With TASK, we obtain for Rb3K2LiP2 in R-3m (remark: doubtful) a hole conductivity effective mass (directional harmonic mean) of 2.411 m0.
Calculations on Pb3Mg2S5 in I4/mmm with r2SCAN yield a hole conductivity effective mass (directional harmonic mean) of 0.235 m0.
Calculations on Ba2InO3F in P4/nmm with PBEsol yield a hole conductivity effective mass (directional harmonic mean) of 0.854 m0.
Calculations on MgZn4Se2Te3 in R3m with rMS-RPBEl yield a hole conductivity effective mass (directional harmonic mean) of 0.276 m0.
Calculations on Na5NpO6 in C2/m (+2.25% biaxial strain in the (100) plane, other dimensions held) with r2SCAN (remark: doubtful) yield a hole conductivity effective mass (directional harmonic mean) of 3.337 m0.
With PBEsol, we obtain for K6H4ClF in C2/m (remark: doubtful) a hole conductivity effective mass (directional harmonic mean) of 2.847 m0.
With PBEsol, we obtain for a two-dimensional crystal of InSe (indium monoselenide) (uniaxial strain εxx = -0.8%, x ∥ shortest lattice vector) (remark: doubtful) a hole conductivity effective mass (directional harmonic mean) of 3.670 m0.
With rev-vdW-DF2, we obtain for cubic BaSrZrTiO6 in F-43m (+4.5% uniaxial deformation along [001], cell otherwise fixed) (remark: doubtful) a hole conductivity effective mass (directional harmonic mean) of 1.258 m0.
Calculations on trigonal SrTa2O6 (strontium metatantalate) in P-31m (-1.2% (10-10) biaxial strain) with HSE06 (remark: doubtful) yield a hole conductivity effective mass (directional harmonic mean) of 1.228 m0.
Calculations on monoclinic Ga4Sb3PS4 in Cm with r2SCAN (remark: doubtful) yield a hole conductivity effective mass (directional harmonic mean) of 0.509 m0.
With r2SCAN, we obtain for tetragonal Cd5OTe4 in I-4m2 (uniaxial strain ε = -3.6% along [001]) a hole conductivity effective mass (directional harmonic mean) of 0.816 m0, an E_strain of 3.358 meV atom⁻¹ and a uniaxial stress σ (positive in tension) of -0.963 GPa.
Calculations on Ga5P3As2 in C2 (-3% biaxial strain in the (010) plane) with PBEsol yield a hole conductivity effective mass (directional harmonic mean) of 0.171 m0, an E_strain of 16.93 meV atom⁻¹ and a ⟨σ∥⟩ (tension positive) of -4.343 GPa.
Calculations on tetragonal calcium titanium oxide perovskite with SOGGA11 yield a hole conductivity effective mass (directional harmonic mean) of 1.930 m0.
Calculations on CaZn2O3 in Pmmn with PBEsol (remark: doubtful) yield a hole conductivity effective mass (directional harmonic mean) of 1.276 m0.
With rVV10, we obtain for trigonal SiSe2 (silicon diselenide) in P-3m1 (+1.5% (0001) biaxial strain) (remark: doubtful: the gap is so narrow that the bands may be inverted) a hole conductivity effective mass (directional harmonic mean) of 0.793 m0.
With EV93, we obtain for orthorhombic BaSrRhH5 in Imm2 (uniaxial strain ε = -1.2% along [100]) (remark: doubtful) a hole conductivity effective mass (directional harmonic mean) of 4.471 m0.
Calculations on RbAlSe2O8 in P-3m1 with PBEsol+D3 (remark: doubtful) yield a hole conductivity effective mass (directional harmonic mean) of 2.284 m0.
Calculations on Hg3Al2Se6 in R3 with PBEsol yield a hole conductivity effective mass (directional harmonic mean) of 0.288 m0.
Calculations on CS2 in P42/mnm with mBJ (remark: doubtful) yield a hole conductivity effective mass (directional harmonic mean) of 1.425 m0.
Calculations on hexagonal TiO2 (titania) in P6222 with r2SCAN (remark: doubtful) yield a hole conductivity effective mass (directional harmonic mean) of 1.741 m0. In the lab, TiO2 (anatase, I41/amd) shows a hole mass of 0.8 m_e (298 K).
With r2SCAN, we obtain for orthorhombic SbNO in I212121 a hole conductivity effective mass (directional harmonic mean) of 3.088 m0.
Calculations on tetragonal Cd4S2SeTe in I-42m with r2SCAN yield a hole conductivity effective mass (directional harmonic mean) of 0.328 m0 and a ΔE relative to the P-4m2 configuration of -3.859 meV atom⁻¹.
With HISS, we obtain for C4H10N2O4 in Pccn (+2% biaxial strain in the (010) plane, other dimensions held) (remark: doubtful) a hole conductivity effective mass (directional harmonic mean) of 3.003 m0.
Calculations on monoclinic K2CaCd2Te4 in C2/m with PBEsol yield a hole conductivity effective mass (directional harmonic mean) of 0.511 m0.
With EV93, we obtain for monoclinic K2NaAg3C6 in C2/m a hole conductivity effective mass (directional harmonic mean) of 1.377 m0.
With PBEsol, we obtain for tetragonal AgAlTe2 (silver aluminium telluride) in I-42d (+3% (100) biaxial strain) a hole conductivity effective mass (directional harmonic mean) of 0.235 m0, an E_strain of 8.222 meV atom⁻¹ and a ⟨σ∥⟩ (tension positive) of 1.489 GPa.
With r2SCAN+D3(BJ), we obtain for rhombohedral TiSn2Se3S3 in R3 (remark: doubtful: the gap is so narrow that the bands may be inverted) a hole conductivity effective mass (directional harmonic mean) of 0.459 m0.
Calculations on orthorhombic C2N2Te3 in Pnma with r2SCAN+D3(BJ) (remark: doubtful) yield a hole conductivity effective mass (directional harmonic mean) of 0.853 m0.
With r2SCAN, we obtain for cubic Hg4P6N12O in I-43m a hole conductivity effective mass (directional harmonic mean) of 2.428 m0.
With r2SCAN, we obtain for orthorhombic Cu2AlBSe4 in Ama2 a hole conductivity effective mass (directional harmonic mean) of 0.359 m0.
With LDA, we obtain for triclinic C10H12N4O5S in P1 (remark: doubtful) a hole conductivity effective mass (directional harmonic mean) of 4.170 m0.
Calculations on monoclinic ordered Ge0.75Si0.25 in C2/m (uniaxial strain ε = +1% along [100]) with PBEsol (remark: doubtful: the gap is so narrow that the bands may be inverted) yield a hole conductivity effective mass (directional harmonic mean) of 0.079 m0.